Simulation summary

According to r²SCAN-D4/SMD//B3LYP-D4 with no outer waters, the aqueous conversion of [Ce(C4H4O6)(H2O)6]⁺ (dodecahedral, doublet, ligand bound by 2 carboxyl O, protonated at alcohol O ×2) to [Ce(C4H4O6)(H2O)5]⁺ (dodecahedral, doublet, ligand bound by 1 alcohol OH and 2 carboxyl O, protonated at alcohol O and coordinated alcohol O) (balanced by liquid water; ligand, in any protonation state: L-tartrate) (remark: not checked against measurements; Ce's f orbital was held fixed, which can move it by several kJ/mol) has a standard Gibbs energy change at 25 °C of 6.3 kJ/mol.
According to r²SCAN-D4/SMD//B3LYP-D4 with no outer waters, the aqueous conversion of [ZnBr(H2O)5]⁺ (octahedral, singlet) to [ZnBr(H2O)3]⁺ (tetrahedral, singlet) (stoichiometry completed with H₂O(l)) (remark: not checked against measurements) has a standard Gibbs energy change at 25 °C of 6.6 kJ/mol.
At the r²SCAN-D4/SMD//B3LYP-D4 with no outer waters level, the aqueous conversion of [Al(C6H4O2)2(H2O)2]⁻ (octahedral, singlet, ligand bound by 4 phenolic O) to [Al(C6H4O2)2(H2O)]⁻ (trigonal bipyramidal, singlet, ligand bound by 4 phenolic O) (balanced by liquid water; ligand, in any protonation state: catecholate) (remark: not checked against measurements) shows a standard Gibbs energy change at 25 °C of 2.8 kJ/mol.
According to ωB97M-V/SMD//B3LYP-D4 with no outer waters, the aqueous conversion of [Zn(C6H4O2)(H2O)4] (octahedral, singlet, ligand bound by 2 phenolic O) to [Zn(C6H4O2)(H2O)3] (trigonal bipyramidal, singlet, ligand bound by 2 phenolic O) (balanced by liquid water; ligand, in any protonation state: catecholate) (remark: not checked against measurements) has a standard Gibbs energy change at 25 °C of -5.1 kJ/mol.
According to r²SCAN-D4/SMD//B3LYP-D4 with no outer waters, the aqueous conversion of [Ta(C2O4)(OH)4]⁻ (distorted octahedral, singlet, ligand bound by 2 carboxyl O) to [Ta(C2O4)(OH)4(H2O)]⁻ (pentagonal bipyramidal, singlet, ligand bound by 2 carboxyl O) (balanced by liquid water; ligand, in any protonation state: oxalate) (remark: not checked against measurements) has a standard Gibbs energy change at 25 °C of 26.1 kJ/mol.
At the ωB97M-V/SMD//B3LYP-D4 with no outer waters level, the aqueous conversion of [Co(C2H4NO2)2(H2O)2] (octahedral, quartet, ligand bound by 2 amine N and 2 carboxyl O) to [Co(C2H4NO2)2(H2O)3] (octahedral, quartet, ligand bound by 2 amine N and 1 carboxyl O) (balanced by liquid water; ligand, in any protonation state: glycinate) (remark: not checked against measurements) shows a standard Gibbs energy change at 25 °C of 28.5 kJ/mol.
According to ωB97M-V/SMD//B3LYP-D4 with no outer waters, the aqueous conversion of [TiCl(H2O)5]³⁺ (octahedral, singlet) to [TiCl(H2O)6]³⁺ (pentagonal bipyramidal, singlet) (stoichiometry completed with H₂O(l)) (remark: not checked against measurements) has a standard Gibbs energy change at 25 °C of 2.2 kJ/mol.
At the ωB97M-V/SMD//B3LYP-D4 with no outer waters level, the aqueous conversion of [TiOF(OH)3]²⁻ (distorted square pyramidal, singlet) to [TiF(OH)5]²⁻ (octahedral, singlet) (balanced by liquid water) (remark: not checked against measurements) shows a standard Gibbs energy change at 25 °C of 22.4 kJ/mol.
At the r²SCAN-D4/SMD//B3LYP-D4 with no outer waters level, the aqueous-phase transformation of octahedral [ScF3(H2O)3] into trigonal bipyramidal [ScF3(H2O)2] (both singlets) (stoichiometry completed with H₂O(l)) (remark: not checked against measurements) shows a standard Gibbs energy change at 25 °C of 18.3 kJ/mol.
According to PBE0-D3(BJ)/SMD//B3LYP-D4 with no outer waters, the aqueous conversion of [CoF3(H2O)3] (octahedral, singlet) to [CoF3(H2O)2] (trigonal bipyramidal, quintet) (stoichiometry completed with H₂O(l)) (remark: not checked against measurements) has a standard Gibbs energy change at 25 °C of -44.5 kJ/mol.
At the r²SCAN-D4/SMD//B3LYP-D4 with no outer waters level, the aqueous conversion of [WO(OH)4(H2O)]⁻ (distorted octahedral, doublet) to [WO(OH)4]⁻ (square pyramidal, doublet) (balanced by liquid water) (remark: not checked against measurements) shows a standard Gibbs energy change at 25 °C of -16.1 kJ/mol.
At the r²SCAN-D4/SMD//B3LYP-D4 with no outer waters level, the aqueous conversion of [Ge(OH)3(H2O)2]⁺ (trigonal bipyramidal, singlet) to [Ge(OH)3(H2O)3]⁺ (octahedral, singlet) (balanced by liquid water) (remark: not checked against measurements) shows a standard Gibbs energy change at 25 °C of 16.2 kJ/mol.